Computed values

1. (110)-oriented zinc blende CuBr surface, 4.0 Å film: PBE ionization energy 4.7 eV